Computed values

Compound  Case  Method  Result
gas-phase protolysis Mo(N(CH3)2)4 + CH3CH(CH3)OH → Mo(CH3CH(CH3)O)(N(CH3)2)3 + HN(CH3)2  -  ωB97X-D3(BJ)  Mo–N bond distance (reacting bond, first reactant) 1.93 Å; MBO(Mo–N) for the reacting bond in the first reactant 0.96; Hirshfeld charge of Mo in the first reactant 0.64 e; length of the reacting H–O bond in the second reactant 0.96 Å; Mayer bond index for the H-O bond that reacts in the second reactant 0.98
product complex of the gas-phase reaction Mo(N(CH3)2)4 + SiH(NH2)3 → MoH(N(CH3)2)3 + Si(NH2)3(N(CH3)2)  singlet; second reactant: a molecular model of a hydride on nitride; surface modeled: silicon nitride  ωB97X-D3(BJ)  d(Mo–N) for the bond broken by the reaction 3.80 Å; Mayer bond order of the reaction's scissile Mo–N bond 0.00; d(Si–H) for the bond broken by the reaction 2.88 Å; Mayer bond order of the reaction's scissile Si–H bond 0.04; molybdenum–hydrogen distance for the bond that the reaction forms 1.71 Å; Mayer bond order for the molybdenum–hydrogen bond established in the course of the reaction 0.93